Computed values

Crystal	Symmetry	Theory	Result
BaSr₃Sn₂S₈	C2, monoclinic	DFT-HSE06	mean distance from Sr to its 7 nearest neighbours 3.156 Å; mean distance from Ba to its 7 nearest neighbours 3.263 Å
BaSr₃Zn₄O₈	Pm, monoclinic	DFT-r2SCAN	mean distance from Sr to its 7 nearest neighbours 2.630 Å; mean distance from Ba to its 7 nearest neighbours 2.746 Å
SrCa3Cl4Br4	Cm	DFT-r2SCAN	mean distance from Sr to its 7 nearest neighbours 3.027 Å; mean distance from Ca to its 7 nearest neighbours 2.933 Å